{"compound": "Mg2ZrO3", "space_group": "I-4m2", "method": "DFT-r2SCAN", "E_form [eV atom⁻¹]": -2.82}
{"compound": "CuCo3O4", "space_group": "C2/m", "method": "r2SCAN+U", "mean atomic volume [Å3/atom]": 11.6}
{"compound": "MnTa3V8N6", "space_group": "Cm", "method": "DFT-r2SCAN", "mean atomic volume [Å3/atom]": 11.2}
{"compound": "cubic TiZnSn6", "space_group": "No. 225", "method": "DFT-r2SCAN", "mean atomic volume [Å3/atom]": 23.8}
{"compound": "Zr9C", "space_group": "R3m", "method": "DFT-r2SCAN", "E_form [eV atom⁻¹]": -0.20}
{"compound": "VRh", "space_group": "P4/mmm", "system": "(100) surface", "method": "DFT-r2SCAN", "workfunction [eV]": 4.06}
{"compound": "orthorhombic CoGeMoSe6", "space_group": "No. 62", "method": "r2SCAN+rVV10", "magnetization M [μB/atom]": 0.00}
{"compound": "MgBeSi", "space_group": "F-43m", "method": "DFT-r2SCAN", "B0 [GPa]": 81}
{"compound": "hexagonal Ru3As2", "space_group": "No. 194", "method": "r2SCAN+rVV10", "mean atomic volume [Å3/atom]": 14.5}
{"compound": "hexagonal Pa2SbTe", "space_group": "No. 194", "method": "r2SCAN+rVV10", "mean atomic volume [Å3/atom]": 29.2}
{"compound": "monoclinic ThC", "space_group": "No. 12", "method": "DFT-r2SCAN", "mass per unit volume [g/cm3]": 10.75, "energy above the convex hull of competing phases [meV per atom]": 105, "energy of cohesion [eV atom⁻¹]": 7.09, "D(EF) [per eV per atom]": 0.43, "lab value": "ThC (Fm-3m): cohesive energy 1435 kJ/mol (heats of formation); ThC (NaCl type, Fm-3m): density 10.67 g/cm³ (X-ray density)"}
{"compound": "tetragonal ZnPd2SiO5", "space_group": "No. 88", "method": "DFT-r2SCAN", "magnetization M [μB/atom]": 0.00}
{"compound": "orthorhombic CrAgGe2", "space_group": "No. 65", "method": "DFT-r2SCAN", "magnetization M [μB/atom]": 0.01}
{"compound": "rhombohedral Ag3VO4", "space_group": "No. 160", "method": "DFT-r2SCAN", "E_form [eV atom⁻¹]": -1.21}
{"compound": "triclinic CsTlFe2O4", "space_group": "No. 1", "method": "r2SCAN+rVV10", "modulus of rigidity (G) [GPa]": 19, "Young's modulus E [GPa]": 47}
{"compound": "monoclinic Li2MoTe3", "space_group": "No. 7", "method": "DFT-r2SCAN", "mean atomic volume [Å3/atom]": 25.6}